DFT results

[r2SCAN meta-GGA] low-density amorphous InGaZnO₄ (5.53 g/cm³), O atom (bonded to 1 In and 2 Ga; 2.90 Å from the defect) at an O vacancy holding one H (charge -1; as H on metal; the missing O was bonded to 2 In and 1 Zn; nearest metals Zn at 1.7 Å, In at 1.7 Å, In at 2.3 Å, Zn at 3.2 Å and In at 3.3 Å) (remark: not checked against measurements; a learned potential made the glass; metals trap two of the electrons, and in HSE06 such forms are almost never as stable as charge +1; without the cell's charged background, about 0.2 eV higher per unit of positive charge; with the core hole its sign may differ): initial-state O 1s binding-energy shift (relative to its element's mean in the defect-free film) = 0.45 eV, initial-state O 1s binding-energy shift (relative to the same atom without the defect) = -0.07 eV